Simulation summary

C$_{6}$H$_{10}$Br$_{4}$FeN$_{2}$ (space group P2$_{1}$/m) was studied in r²SCAN+rVV10, where its VB1–VB2 splitting in the spin channel of the VBM equals 0.00 eV.

Within r²SCAN+U+rVV10, CsNaMnCl$_{4}$ (space group P2$_{1}$/m) is found to have a VB1–VB2 splitting in the spin channel of the VBM of 0.23 eV.

ilmenite NiTiO3 (space group R-3) was studied in r²SCAN+U, where its VB1–VB2 splitting in the spin channel of the VBM equals 0.07 eV.

Cm(BF$_{4}$)$_{3}$ (space group P6$_{3}$/m) was studied in r2SCAN meta-GGA, where its VB1–VB2 splitting in the spin channel of the VBM equals 0.00 eV and its ΔE to VB top of opposite spin equals 0.96 eV.